First-principles data

A neutral chlorine-site vacancy (3-fold site) in EuCl2 (space group Pnma) (24-atom cell, Eu-rich) was studied in PBEsol, where its defect formation energy equals 0.54 eV.
Within HSE06+D3(BJ), a two-dimensional crystal of Nb2Se3 (space group P3m1) (1 layer) (remark: doubtful: it includes the strain energy of another functional's geometry) is found to have a heat of formation of -0.86 eV per atom.
Gallium on the cobalt site in CoAl11 (space group P-3m1) (1 in 4) was studied in PBEsol, where its density of states within about 0.4 eV of the Fermi energy equals 0.458 states/eV per atom, its spin polarisation in the vicinity of the Fermi level equals -2.16 % and its max. atomic spin moment ms equals 0.314 μB.
A neutral Co vacancy (site 3 of 3) in La2Co3NiSi4 (space group P-4m2) (30-atom cell) was studied in HSE03, where its density of states within about 0.4 eV of the Fermi energy equals 0.427 states/eV per atom, its spin polarisation in the vicinity of the Fermi level equals 8.34 %, its total spin magnetic moment of the cell equals 11.9 μB and its max. atomic spin moment ms equals 1.637 μB.
Y2ScIn3Se6 (010) (space group C2/m) (18.0 Å film) was studied in r2SCAN+rVV10 (remark: doubtful: it includes the strain energy of another functional's geometry), where its surface energy σ equals 0.79 J/m^2.
PdPt2Ge4 (space group P2/m) was studied in PBEsol, where its density of states within about 0.4 eV of the Fermi energy equals 0.334 states/eV per atom and its energy of mixing ΔE_mix (reference states: Pt3Ge4 and Pd3Ge4, both in space group R-3m) equals -0.284 meV/atom.
Within PBEsol, a neutral Ba vacancy in Ba2CaPd3Bi4 (space group P-4m2) (30-atom cell, from the pure elements) is found to have a defect formation energy of 3.69 eV.
A neutral Hf vacancy in HfZr2O (space group Pnna) (32-atom cell) was studied in HISS, where its density of states within about 0.4 eV of the Fermi energy equals 0.378 states/eV per atom.
SbSeCl (space group P6_3mc) was studied in r2SCAN+D3(BJ), where its theoretical largest gap near EF equals 1.139 eV and its theoretical energy of the lowest unoccupied state relative to the highest occupied state equals 1.139 eV.
Within PBEsol, aluminum on the nickel site (site 3 of 3) in VPd4Ni3Ge4 (space group P-4m2) (1 in 12) is found to have a density of states within about 0.4 eV of the Fermi energy of 0.581 states/eV per atom, a spin polarisation in the vicinity of the Fermi level of -4.84 % and a max. atomic spin moment ms of 1.069 μB.
Within HSE06, Sr3As2 (010) (space group Immm) (11.9 Å film) is found to have an average nearest-neighbor distance of 3.058 angstrom, a z_max − z_min of the slab's atomic positions of 9.432 angstrom and a minimum atomic pair distance r_min of 2.962 angstrom.
Within MACE-MPA-0 (machine-learned potential), a neutral zirconium-on-hafnium antisite in HfZrO4 (space group I4_1/a) (24-atom cell, from the pure elements) is found to have a defect formation energy of 0.60 eV.
Cs2AgNbS4 (010) (space group Fddd) (17.6 Å film) was studied in r2SCAN, where its E_vac − E_VBM equals 4.84 eV.
The (010) surface of ZnSiO3 (space group Pnc2) (7.2 Å film) was studied in r2SCAN, where its E_vac − E_CBM equals 3.50 eV.
A film with its surfaces parallel to the (10-10) planes of Hf6CuTe2 (about 13 Å thick (on the ordered crystal's own axes), with Sn for the outermost Hf) was studied in PBEsol, where its work function φ equals 4.35 eV.
Neutral interstitial yttrium in Y3RhGa3Si2 (space group P31m) (27-atom cell) was studied in r2SCAN, where its largest atomic shift in the host crystal equals 0.761 angstrom.
Within MACE-MPA-0 (machine-learned potential), a neutral cobalt-on-nickel antisite in L10 CoNi (space group P4/mmm) (32-atom cell, Co-rich) is found to have a defect formation energy of 0.00 eV.
Within PET-OMAD-S (machine-learned potential), TaNb3S8 (space group Immm) is found to have a highest zone-center phonon frequency of the computed cell of 438.5 1/cm.
Within PBEsol, CrB-type NbB (100) (8.2 Å film) is found to have a work function φ of 4.05 eV. Measurements on NbB (Cmcm) find a work function of 3.58 eV (extrapolated to 0 K from linear high-temperature dependence).
Within PBEsol, Pb4CdS5 (space group Immm) is found to have a directionally averaged hole effective mass (harmonic mean) of 0.361 m₀, a GH of 27.65 GPa, a VRH-averaged elastic modulus E of 72.26 GPa, a ν_VRH of 0.306 and a longitudinal wave speed cL in a polycrystal of 3.644 km s⁻¹.
Within r2SCAN, Mo3IrPt2 (100) (space group P2/m) (9.7 Å film) is found to have an average nearest-neighbor distance of 2.690 angstrom, a z_max − z_min of the slab's atomic positions of 7.956 angstrom and a minimum atomic pair distance r_min of 2.648 angstrom.
SrScPd2Al (space group I-4m2) was studied in MACE-MPA-0 (machine-learned potential), where its mean atomic volume equals 22.1 A^3/atom.
Ca2Au3Zn4Al (space group C222) was studied in HSE06, where its density of states within about 0.4 eV of the Fermi energy equals 0.350 states/eV per atom.
Within PET-MAD-S 1.6 (machine-learned potential), Ba8Mg (space group I4/mmm) is found to have a mean atomic volume of 57.7 A^3/atom.